{"compound": "cubic MgSc3C", "space_group": "Pm-3m", "method": "HSE06 hybrid DFT", "remark": "doubtful: it includes the strain energy of another functional's geometry", "enthalpy of formation [eV per atom]": -0.43}
{"compound": "KAu2PSe4", "space_group": "I222", "system": "at 4.5 GPa", "method": "SevenNet-l3i5 (machine-learned potential)", "remark": "doubtful: it relaxed to a cell whose proportions differ from the given one's by over 8%", "volume [Å3/atom]": 24.1}
{"compound": "MgPbSe2", "space_group": "Pmn21", "method": "HSE06 hybrid DFT", "volume [Å3/atom]": 27.4}
{"compound": "cubic Y2Cu6B", "space_group": "Fm-3m", "method": "optB86b-vdW", "remark": "doubtful: it includes the strain energy of another functional's geometry", "enthalpy of formation [eV per atom]": 0.00}
{"compound": "monoclinic CaMgFe4O6", "space_group": "C2/m", "method": "HSE06 hybrid DFT", "remark": "doubtful: the cell is unstable against strain in DFT", "bulk elastic modulus [GPa]": 154}
{"compound": "rhombohedral ordered K0.5Na0.5Se3At", "space_group": "R3", "method": "DFT (PBEsol)", "calculated bandgap [eV]": 1.05}
{"compound": "tetragonal CaFeO4", "space_group": "I4_1/a", "method": "MS-PBEl", "orientationally averaged effective hole mass (harmonic average) [mₑ]": 3.942, "maximum local spin moment [μB]": 1.157}
{"compound": "triclinic Ag2GaBSeS3", "space_group": "P1", "method": "r2SCAN meta-GGA", "Γ-point frequency of the computational cell's topmost phonon branch [cm⁻¹]": 616.8, "formation energy referenced to the I-4 phases of Ag2GaBS4 and Ag2GaBSe4 [meV per atom]": 1.267}
{"compound": "In2BiSbS2", "space_group": "Cm", "system": "-1% uniaxial strain along [010]", "method": "r2SCAN+D3(BJ)", "lowest q = 0 optical phonon frequency ν_opt (minus sign if imaginary) [cm⁻¹]": 43.39}
{"compound": "tetragonal Ni2AuZn3", "space_group": "P4/mmm", "system": "on the lattice of Ni2AuCu3", "method": "WC", "remark": "doubtful", "density of states within about 0.2 eV of the Fermi energy [states/eV per atom]": 0.419}
{"compound": "rhombohedral ordered In0.25Al0.75As0.5Sb0.5", "space_group": "R3m", "system": "at 6 GPa", "method": "r2SCAN meta-GGA", "lowest q = 0 optical phonon frequency ν_opt (minus sign if imaginary) [cm⁻¹]": 38.34}
{"compound": "hexagonal Nb4RuAlN2", "space_group": "P-6m2", "method": "HISS", "density of states within about 0.2 eV of the Fermi energy [states/eV per atom]": 0.414}
{"compound": "monoclinic Cs2NaInCl4", "space_group": "P2/m", "method": "r2SCAN meta-GGA", "mean Cl-site bond distance (CN = 6) [Å]": 3.269}
{"compound": "rhombohedral Sr3VPO8", "space_group": "R3m", "method": "HSE06 hybrid DFT", "bulk elastic modulus [GPa]": 87}
{"compound": "B2NP", "space_group": "R3m", "system": "-0.75% biaxial strain in the (0001) plane", "method": "LAK", "calculated bandgap [eV]": 0.69}
{"compound": "tetragonal ordered CaIn0.5Ga0.5N", "space_group": "P4mm", "method": "AM05", "density of states within about 0.2 eV of the Fermi energy [states/eV per atom]": 0.140}
{"compound": "orthorhombic Hf2CN", "space_group": "Pmma", "system": "on the lattice of Nb2CN", "method": "HSE06 hybrid DFT", "density of states within about 0.2 eV of the Fermi energy [states/eV per atom]": 0.259}
{"compound": "orthorhombic TaTi3Si4", "space_group": "Pmm2", "method": "DFT (PBEsol)", "lowest q = 0 optical phonon frequency ν_opt (minus sign if imaginary) [cm⁻¹]": 104.5}
{"compound": "rhombohedral Al2CO", "space_group": "R-3m", "system": "+0.75% biaxial strain in the (10-10) plane", "method": "r2SCAN meta-GGA", "energy difference ΔE with respect to the unstrained lattice [meV per atom]": 1.457, "average in-plane normal stress (+ tensile, − compressive) [GPa]": 3.309}
{"compound": "trigonal YCuTe2", "space_group": "P-3m1", "method": "PET-MAD-S 1.6 (machine-learned potential)", "enthalpy of formation [eV per atom]": -0.99}
{"compound": "trigonal ordered Rb0.5Na0.5ZnAs", "space_group": "P-3m1", "method": "DFT (PBEsol)", "conduction-band effective mass [mₑ]": 0.04}
{"compound": "monoclinic Hg2MgZn3S6", "space_group": "Cm", "method": "MACE-MPA-0 (machine-learned potential)", "enthalpy of formation [eV per atom]": -0.66}
{"compound": "tetragonal ordered Cs0.25K0.25Rb0.5MgP", "space_group": "I4mm", "method": "DFT (PBEsol)", "C13 [GPa]": 15.33, "C33 [GPa]": 30.89, "C44 [GPa]": 14.11, "ν_VRH": 0.209, "vL (polycrystal) [km/s]": 4.196, "shear sound speed (polycrystalline) [km/s]": 2.545}
{"compound": "tetragonal ordered Mg0.5Zn0.5BeSe2", "space_group": "P-42m", "method": "PET-OMat-S (machine-learned potential)", "bulk elastic modulus [GPa]": 60}
{"compound": "orthorhombic Fr2Tl3InCl6", "space_group": "Amm2", "method": "TASK", "orientationally averaged effective hole mass (harmonic average) [mₑ]": 0.839}
{"compound": "rhombohedral MgPb3SnTe5", "space_group": "R3m", "method": "PET-OMAD-S (machine-learned potential)", "C44 [GPa]": 34.83, "ν_VRH": 0.287, "vL (polycrystal) [km/s]": 3.026, "shear sound speed (polycrystalline) [km/s]": 1.653, "elastic Debye temperature θD [K]": 174.0}
{"compound": "trigonal HfMo2O8", "space_group": "P-3m1", "system": "-3.6% biaxial strain in the (0001) plane, other dimensions held", "method": "HSE06+D3", "calculated bandgap [eV]": 4.85}
{"compound": "Ca2Pd3", "space_group": "Immm", "method": "optB88-vdW", "density of states within about 0.2 eV of the Fermi energy [states/eV per atom]": 0.351}
{"compound": "trigonal TiMoSiC3", "space_group": "P3m1", "method": "HSE06 hybrid DFT", "density of states within about 0.4 eV of the Fermi energy [states/eV per atom]": 0.109}
{"compound": "rhombohedral Al5N2P3", "space_group": "R3m", "method": "PET-MAD-S 1.6+D3(BJ) (machine-learned potential)", "enthalpy of formation [eV per atom]": -0.76}
{"compound": "tetragonal Sc3TiAu4", "space_group": "P4/mmm", "method": "WC", "magnetic moment [μ_B/atom]": 0.14}
{"compound": "CdZn2In2O6", "space_group": "R3m", "method": "r2SCAN+D3(BJ)-ATM", "conduction-band effective mass [mₑ]": 0.18}